DFT results

At the r2SCAN level, Al–vacancy pair on the Cu sublattice in copper dialuminide (CuAl$_2$) [I4/mcm, no. 140] (remark: not checked against measurements) shows an E$_{bind}$ (positive if bound) for Cu vacancy and Al on Cu's site of 0.06 eV.
At the HSE06 (relaxed in HSE06) level, vacant O site in amorphous In–Zn oxide (In:Zn = 5:1) (E$_F$ = E$_{CBM}$, μ = ½E(O$_2$)) (remark: a learned potential made the glass; not checked against measurements) shows a formation energy standard deviation among defect sites, charge +2 of 0.67 eV.